{"formula": "C2H6 adsorbate on a bare β-Si3N4(0001) slab", "case": "0.67 intact molecules per nm²", "xc": "ωB97M-V//r²SCAN+rVV10", "remark": "not checked against measurements; the surface is metastable, as it has a lower form; at best metastable, as a reacted form is lower in r2SCAN+rVV10", "ΔE_ads (negative means binding) [eV]": -0.57}
{"formula": "CH3 on C6H6-precovered Mo(110) (1.7 C6H6/nm²)", "case": "1.75 nm² surface supercell", "xc": "RPBE//rev-vdW-DF2", "remark": "the same calculation in rev-vdW-DF2 missed its lab check on clean surfaces", "binding energy to the surface (negative if bound) [eV]": -1.84}
{"formula": "HNMe2 adsorbed on hydroxylated α-Al2O3(0001), with 5.1 terminal OH and 5.1 bridging OH per nm²", "case": "0.73 intact molecules per nm²", "xc": "rev-vdW-DF2//r²SCAN+rVV10", "remark": "not checked against measurements; at best metastable, as a reacted form is lower in r2SCAN+rVV10; a bond of the surface opens", "ΔE_ads (negative means binding) [eV]": -1.23}
{"formula": "NO adsorbed on germanium (100)-(2×1) with one OH and one H on every dimer, the OH groups lined up on the same side of the row", "case": "0.78 intact molecules per nm²", "xc": "ωB97M-V//r²SCAN+rVV10", "remark": "not checked against measurements; at best metastable, as a reacted form is lower in r2SCAN+rVV10", "ΔE_ads (negative means binding) [eV]": -0.22}
{"formula": "HCl adsorbed on the mixed aluminum/rhodium-terminated (110) face of RhAl already covered with 6.9 chlorine atoms per square nanometer", "case": "1.01 nm² surface supercell", "xc": "rev-vdW-DF2", "remark": "this method missed its lab check on clean surfaces; an adsorbed state may be short-lived", "binding energy to the surface (negative if bound) [eV]": -0.34}
{"formula": "NiCl2 adsorbed on the CH3-precovered (7.5 nm⁻²), Al/Ni-terminated NiAl(110) surface", "case": "0.94 nm² surface supercell", "xc": "optB88-vdW//rev-vdW-DF2", "remark": "the same calculation in rev-vdW-DF2 missed its lab check on clean surfaces; the layer rearranges into a higher form than its reference, and a lower one may exist; the layer has a lower arrangement that the search missed", "binding energy to the surface (negative if bound) [eV]": -2.44, "adsorption energy difference from the bare surface (positive if weaker) [eV]": 0.65}
{"formula": "SiH2I2 on an isolated monolayer of WS2", "case": "0.72 intact molecules per nm²", "xc": "ωB97M-V//r²SCAN+rVV10", "remark": "not checked against measurements", "ΔE_ads (negative means binding) [eV]": -0.54}
{"formula": "Hf(NMe2)4 adsorbed on fluorinated hexagonal La2O3(0001), with 15.0 F per nm²", "case": "0.83 intact molecules per nm²", "xc": "ωB97M-V//r²SCAN+rVV10", "remark": "not checked against measurements; one of several forms of this termination; the surface is metastable, as it has a lower form", "ΔE_ads (negative means binding) [eV]": -2.03}
{"formula": "ZnEt2 adsorbed on hydroxylated tetragonal SrTiO3(001), SrO-ended, with 3.3 OH that bridge two Sr and 3.3 lattice OH per nm²", "case": "0.83 intact molecules per nm²", "xc": "RPBE-D3//r²SCAN+rVV10", "remark": "not checked against measurements; the real surface's reconstruction is left out; the surface is metastable, as it has a lower form; a bond of the surface opens", "ΔE_ads (negative means binding) [eV]": -1.23}
{"formula": "C2H6 adsorbed on bare In0.5Ga0.5As(110)", "case": "coverage 0.69 per nm², intact", "xc": "RPBE-D3//r²SCAN+rVV10", "remark": "the same calculation in r2SCAN+rVV10 missed its lab check; the alloy is an ordered stand-in", "ΔE_ads (negative means binding) [eV]": -0.22}
{"formula": "N2O on CH2CHCHCH2-precovered Ru(0001) (2.0 CH2CHCHCH2/nm²)", "case": "1.02 nm² surface supercell", "xc": "rev-vdW-DF2", "remark": "this method missed its lab check on clean surfaces", "binding energy to the surface (negative if bound) [eV]": -1.47}
{"formula": "N2O on an isolated monolayer of WSe2", "case": "0.66 intact molecules per nm²", "xc": "ωB97M-V//r²SCAN+rVV10", "remark": "not checked against measurements", "ΔE_ads (negative means binding) [eV]": -0.20}
{"formula": "NHNH* on Rh(100)", "xc": "rev-vdW-DF2", "remark": "this method missed its lab check", "binding energy to the surface (negative if bound) [eV]": -3.13, "energy of formation from NH3(g) and H2(g) [eV]": 0.12}
{"formula": "enol tautomer of hexafluoroacetylacetone adsorbed on a bare aluminum (111) surface", "case": "0.91 intact molecules per nm²", "xc": "vdW-DF2", "remark": "the same calculation in r2SCAN+rVV10 missed its lab check", "ΔE_ads (negative means binding) [eV]": -1.62}
{"formula": "IrF6 adsorbed on Ir(111) with an B precoverage of 21.3 nm⁻²", "case": "1.03 nm² surface supercell", "xc": "r²SCAN+rVV10//rev-vdW-DF2", "remark": "the same calculation in rev-vdW-DF2 missed its lab check on clean surfaces; the surface itself rearranges; an adsorbed state may be short-lived; the search may have missed a lower arrangement of the layer", "binding energy to the surface (negative if bound) [eV]": -5.25, "adsorption energy difference from the bare surface (positive if weaker) [eV]": -2.34}
{"formula": "InMe3 adsorbed on Si(100)-(2×1), with one Br on each dimer atom", "case": "0.85 intact molecules per nm²", "xc": "ωB97M-V//r²SCAN+rVV10", "remark": "not checked against measurements; at best metastable, as a reacted form is lower in r2SCAN+rVV10", "ΔE_ads (negative means binding) [eV]": -0.51}
{"formula": "RuCp2 adsorbed on AlN(10-10), with one OH on each top Al and one H on each top N", "case": "1.08 intact molecules per nm²", "xc": "r²SCAN+rVV10", "remark": "not checked against measurements; the surface is metastable, as it has a lower form", "ΔE_ads (negative means binding) [eV]": -0.60}
{"formula": "Ti(OiPr)4 adsorbed on chlorinated rutile TiO2(110), with 2.6 terminal Cl and 2.6 bridging Cl per nm²", "case": "0.44 intact molecules per nm²", "xc": "ωB97M-V//r²SCAN+rVV10", "remark": "not checked against measurements; partly dissociated, with a bond stretched by over 18%; depends on the slab's thickness; a bond of the surface opens", "ΔE_ads (negative means binding) [eV]": -1.92}
{"formula": "1,1,1,5,5,5-hexafluoro-4-hydroxypent-3-en-2-one on clean MgO(100)", "case": "0.71 intact molecules per nm²", "xc": "RPBE-D3//r²SCAN+rVV10", "remark": "not checked against measurements; at best metastable, as a reacted form is lower in r2SCAN+rVV10; a bond of the surface opens", "ΔE_ads (negative means binding) [eV]": -0.88}
{"formula": "AlH2Cl adsorbed on Al/Cu-terminated η2-CuAl(001) (axes b < c < a)", "xc": "rev-vdW-DF2", "remark": "this method missed its lab check", "binding energy to the surface (negative if bound) [eV]": -2.10, "formation energy relative to Al(s), HCl(g) and H2(g) [eV]": -2.28}
{"formula": "adsorbed TiF4 on the Al-terminated γ-phase TiAl(110) slab with a preadsorbed F coverage of 17.5 nm⁻²", "case": "1.37 nm² surface supercell", "xc": "optB88-vdW//rev-vdW-DF2", "remark": "the same calculation in rev-vdW-DF2 missed its lab check on clean surfaces; the surface itself rearranges; the layer rearranges into a lower form than its reference; an adsorbed state may be short-lived; the layer has a lower arrangement that the search missed; the search may have missed a lower arrangement of the layer; may include a further rebuilding of the surface", "binding energy to the surface (negative if bound) [eV]": -0.45}
{"formula": "CH3CHCHC(CH3)O on θ-CuAl2(101), Al/Cu termination", "xc": "rev-vdW-DF2", "remark": "this method missed its lab check", "binding energy to the surface (negative if bound) [eV]": -1.79, "E_form (ref. CH4(g), H2O(g), H2(g)) [eV]": 3.61}
{"formula": "Al(CH3)3 adsorbed on the N(CH3)2-precovered Al-terminated Al3Ti(110) surface (3.6 N(CH3)2/nm²)", "case": "1.4 nm² surface supercell", "xc": "rev-vdW-DF2", "remark": "this method missed its lab check on clean surfaces; an adsorbed state may be short-lived; it may split as it lands", "binding energy to the surface (negative if bound) [eV]": -0.51}
{"formula": "CH4 adsorbate on a (111) diamond face whose top carbon atoms each carry one hydrogen atom", "case": "1.14 intact molecules per nm²", "xc": "HSE06-D3//r²SCAN+rVV10", "remark": "not checked against measurements", "ΔE_ads (negative means binding) [eV]": -0.13}
{"formula": "POF3* on Pt(111)", "xc": "optB88-vdW//rev-vdW-DF2", "remark": "the same calculation in rev-vdW-DF2 missed its lab check", "binding energy to the surface (negative if bound) [eV]": -0.38, "energy of formation from H2O(g), PH3(g), HF(g) and H2(g) [eV]": -2.30}
{"formula": "Si2Cl6 adsorbed on the CH3-precovered Si-terminated NbSi2(10-12) surface (6.5 CH3/nm²)", "case": "1.53 nm² surface supercell", "xc": "optB88-vdW//rev-vdW-DF2", "remark": "the same calculation in rev-vdW-DF2 missed its lab check on clean surfaces; the surface itself rearranges; may include a further rebuilding of the surface", "binding energy to the surface (negative if bound) [eV]": -0.70, "adsorption energy difference from the bare surface (positive if weaker) [eV]": -0.02}
{"formula": "ZrCp(NMe2)3 adsorbed on bare θ-TaN(0001), ending in Ta", "case": "1.12 intact molecules per nm²", "xc": "r²SCAN+rVV10", "remark": "this method missed its lab check; partly dissociated, with a bond stretched by over 18%; the surface is metastable, as it has a lower form; at best metastable, as a reacted form is lower in r2SCAN+rVV10", "ΔE_ads (negative means binding) [eV]": -5.47}
{"formula": "CoCl2 adsorbed on the mixed cobalt/silicon-terminated (100) face of CoSi already covered with 15.4 hydrogen atoms per square nanometer", "case": "1.17 nm² surface supercell", "xc": "rev-vdW-DF2", "remark": "this method missed its lab check on clean surfaces", "binding energy to the surface (negative if bound) [eV]": -2.91, "adsorption energy difference from the bare surface (positive if weaker) [eV]": 1.06}
{"formula": "Mo(CO)6 adsorbed on aminated monoclinic HfO2(001), with 3.8 bridging NH2 and 3.8 bridging OH per nm²", "case": "0.95 intact molecules per nm²", "xc": "r²SCAN+rVV10", "remark": "not checked against measurements; the surface is metastable, as it has a lower form", "ΔE_ads (negative means binding) [eV]": -0.64}
{"formula": "AlH2Cl adsorbed on Al-terminated D023-ZrAl3(110)", "xc": "rev-vdW-DF2", "remark": "this method missed its lab check", "binding energy to the surface (negative if bound) [eV]": -2.14, "formation energy relative to Al(s), HCl(g) and H2(g) [eV]": -2.32}
{"formula": "acetylacetone (enol) adsorbed on bare 4H-SiC(11-20)", "case": "0.93 intact molecules per nm²", "xc": "rev-vdW-DF2//r²SCAN+rVV10", "remark": "the same calculation in r2SCAN+rVV10 missed its lab check; at best metastable, as a reacted form is lower in r2SCAN+rVV10", "ΔE_ads (negative means binding) [eV]": -3.64}
{"formula": "SiCl3F adsorbed on Si/Ti-terminated Ti5Si3(0001)", "xc": "RPBE//rev-vdW-DF2", "remark": "the same calculation in rev-vdW-DF2 missed its lab check; the program warned about an electronic state", "binding energy to the surface (negative if bound) [eV]": -1.02, "energy of formation from HF(g), SiH4(g), HCl(g) and H2(g) [eV]": -4.24}